Calculated properties

amorphous InGaZnO4, O atom (bonded to 3 In and 1 Zn; 2.62 Å from the defect) at interstitial H (charge -1; as H on metal; nearest metals Zn at 1.7 Å, In at 2.1 Å, Zn at 2.9 Å, Ga at 3.0 Å and In at 3.2 Å) by r2SCAN (remark: not checked against measurements; a learned potential made the glass; usually not the lowest form at this charge; includes a lasting rearrangement of the glass; without the cell's charged background, about 0.2 eV higher per unit of positive charge; with the core hole its sign may differ) → initial-state O 1s binding energy relative to the average for oxygen in the defect-free film -0.42 eV, initial-state O 1s core-level binding energy shift relative to the same atom in the defect-free structure -0.02 eV